DFT results

| Crystal | System | Theory | r<sub>max</sub>(O–C), adsorbate-internal bonds [Å] | C-H bond length of the adsorbed species [Å] | O-H bond length of the adsorbed species [Å] |
|---|---|---|---|---|---|
| HCOOH on Ru(0001) + 3.1 Me-amd/nm² precoverage | 1.59 nm² cell, Me-amd: N,N'-dimethylacetamidinate | rev-vdW-DF2 | 1.33 | 1.12 | 1.02 |